## TiN(111), with a full layer of O in the places of the next N, and H on one O in three, carrying the product of O-H* + RuCp2 → O-Ru(C5H5)* + CpH, reaction Ru(C5H5)* + H2 → RuH(C5H5)* + H* (with that H on an atom that held the fragment), 0.93 nm² cell
r2SCAN+rVV10 results
final-state (FS) bond length of the new H–O bond: 1.05 Å
final-state (FS) bond length of the new Ru–H bond: 1.65 Å